Simulation summary

Compound, Symmetry, System, Method, Remark, Result
orthorhombic LaCeCuO4, #63, -, DFT-PBEsol, -, density 7.198 g/cm³; nearest-neighbor distance averaged over all atoms 2.172 Å; length of lattice vector a 5.608 Å; b-axis lattice constant 11.98 Å; c-axis lattice parameter 5.586 Å; average distance from La to its 4 nearest neighbors 2.413 Å
WMo3Se4Te4, Cm, "sheet, 1 layer", DFT (LDA), doubtful, ionization energy 5.71 eV
cubic Sc2Rh6B, #225, -, DFT (r2SCAN), -, D(E) averaged from about 0.4 eV below to about 0.4 eV above EF 0.692 states/eV per atom
orthorhombic Mg5Sc6Al, #65, "substitutional tin impurity at the magnesium site (SnMg) (next to 6 Mg and 8 Sc), 1 in 15", PET-OMat-S (machine-learned potential), -, substitution energy -1.65 eV